optB88-vdW//rev-vdW-DF2 predicts that Ir(CH2CHCH2)2(CH2CHCH) adsorbed on the Ir(100) surface (remark: the same calculation in rev-vdW-DF2 missed its lab check) has a formation energy w.r.t. Ir(s) + CH4(g) + H2(g) of 5.86 eV.
r²SCAN with half a core hole predicts that an O atom (neighbours In at 2.10 Å (which has 6 O), Ga at 2.13 Å (5 O), In at 2.17 Å (6 O), In at 2.18 Å (5 O)) in amorphous phase of In-Ga-Zn-O with 3:2:1 cation stoichiometry (pristine, quenched model 3, 1 eV broadening, energies calibrated against the measured ZnO peak) (remark: not checked against measurements; a learned potential made the glass) has a X-ray absorption cross-section σ at O K-edge peak 1 of 2 of 1.21 Mb and an oxygen K-edge photoabsorption cross section at peak 2 of 2 of 1.13 Mb.
DFT (r2SCAN) gives an In atom (bonded to 5 O at 2.07 to 2.21 Å) in amorphous InZnO_x (In/Zn = 5/1) (defect-free quenched configuration #7) (remark: such values missed their lab check, which had only other elements; a learned potential made the glass) a ¹¹⁵In NQCC (C_Q) of 199 MHz and a quadrupolar asymmetry parameter ηQ of 0.65.
DFT (r2SCAN) gives an O atom (bonded to 3 Ga; 2.79 Å from the defect) at an O vacancy holding one H (charge -1; as H on metal; the missing O was bonded to 1 In and 3 Ga; nearest metals Ga at 1.7 Å, Ga at 1.9 Å, Ga at 2.2 Å, In at 2.5 Å and Ga at 3.4 Å) in amorphous InGaO_x (In/Ga = 1/2) (remark: such values missed their lab check; a learned potential made the glass; it may ionize in a larger cell; metals trap two of the electrons, and in HSE06 such forms are almost never as stable as charge +1) a C_Q (e²qQ/h) of ¹⁷O of -5.00 MHz and a quadrupolar asymmetry parameter ηQ of 0.89.
PBEsol ΔSCF on r²SCAN+rVV10 geometries gives a surface Hf atom (bonded to 6 O and H; 1.2 Å below the adsorbate-free surface's top heavy atom) beside intact adsorbed trisilylamine on pristine (001) facet of m-HfO2 (at a coverage of 0.95/nm²) (remark: its lab check passed, but had no case like this; the surface is metastable, as it has a lower form; at best metastable, as a reacted form is lower; a bond of the surface opens; less sure for a transition metal in a compound) a Hf 4f7/2 chemical shift referenced to the substrate's own Hf 4f7/2 line of 0.05 eV.
rev-vdW-DF2 predicts that an ordered monolayer of the carboxylic acid C13H23F3O2 (R-COOH → RCOO* + ½ H2, R = 12,12,12-trifluorododecyl) on bare Au(111) surface (3.92 molecules/nm², 2 per cell) (remark: this kind of calculation missed its lab check; such changes were mostly too negative; without the herringbone reconstruction) has a work function shift ΔΦ on coating of 0.50 eV.
HISS predicts that an Y(In) center in cubic In2O3 (at the In site with 6 O neighbors (average distance 2.19 Å), spin moment 1 μB in the +1 charge state and 0 μB in the 0 charge state) has a ΔQ in the one-dimensional configuration coordinate diagram (+1/0) of 3.44 amu^½ Å and a maximum displacement of any atom between the q = +1 and q = 0 geometries of 0.29 angstrom.
r²SCAN with HSE06 band edges predicts that a Re(B) center in Al7BN8 (space group Cm) (chemically ordered alloy) (remark: spin-orbit coupling matters here, and is left out; less sure for a partly filled d or f shell; the host's gap may be too narrow) has a (2+/+) CTL above the VBM of 2.20 eV, a (2+/+) CTL below the CBM of 2.88 eV, a (+/0) CTL above the VBM of 2.98 eV, a (+/0) CTL below the CBM of 2.10 eV, a (0/-) CTL above the VBM of 4.07 eV and a (0/-) CTL below the CBM of 1.02 eV.